According to RPBE on r²SCAN geometries, a single interstitial Re atom in a-TaC (geometry-optimized from the largest cavities, site average) (remark: the same calculation in r2SCAN missed its lab check; a learned potential made the glass; the glass settled further at some sites; an estimate, as the glass settled further at some sites; other atoms move most in some hops; single hops understate the barrier to diffusion) has an insertion energy at the transition state of the easiest hop, with respect to bulk Re of 1.58 eV.
According to r²SCAN, a single interstitial Ru atom in a-Ru50Ti50 (geometry-optimized from the largest cavities, site average) (remark: not checked against measurements; a learned potential made the glass; the glass settled further at some sites; some hops end in hardly any well) has an insertion energy at the transition state of the easiest hop, with respect to bulk Ru of 0.88 eV.
At the r²SCAN level, a single interstitial P atom in a-Ru72B28 (geometry-optimized from the largest cavities, site average) (remark: not checked against measurements; a learned potential made the glass; some hops end in hardly any well) shows an insertion energy at the transition state of the easiest hop, with respect to bulk P of 0.59 eV.
At the r²SCAN level, a single interstitial Na atom in a-Ni50Zr50 (geometry-optimized from the largest cavities, site average) (remark: not checked against measurements; a learned potential made the glass; other atoms move most in some hops) shows an insertion energy at the transition state of the easiest hop, with respect to bulk Na of 3.13 eV.
At the PBEsol on r²SCAN geometries level, a single interstitial Sn atom in a-W64B20N16 (geometry-optimized from the largest cavities, site average) (remark: the same calculation in r2SCAN missed its lab check; a learned potential made the glass; an estimate, as the glass settled further at some sites; a lower path may be missing; other atoms move most in some hops; single hops understate the barrier to diffusion) shows an insertion energy at the transition state of the easiest hop, with respect to bulk Sn of 5.14 eV.
At the r²SCAN level, a single interstitial Pt atom in a-Ru46W28N26 (geometry-optimized from the largest cavities, site average) (remark: this method missed its lab check; a learned potential made the glass; an estimate, as the glass settled further at some sites; single hops understate the barrier to diffusion) shows an insertion energy at the transition state of the easiest hop, with respect to bulk Pt of 1.66 eV.
At the RPBE on r²SCAN geometries level, a single interstitial P atom in a-Ta2N (geometry-optimized from the largest cavities, site average) (remark: the same calculation in r2SCAN missed its lab check; a learned potential made the glass; the glass settled further at some sites; other atoms move most in some hops; an estimate, as the glass settled further at some sites; single hops understate the barrier to diffusion) shows an insertion energy at the transition state of the easiest hop, with respect to bulk P of 0.29 eV.